Simulation summary

As measured, NaCl (Fm-3m) has a band gap of 8.81 eV. According to GW (G₀W₀@PBE), rock-salt NaCl in Fm-3m has a theoretical bandgap energy of 8.1 eV.
At the HSEsol level, hexagonal Li3P in P63/mmc (+2% biaxial strain in the (11-20) plane) shows a theoretical bandgap energy of 1.2 eV.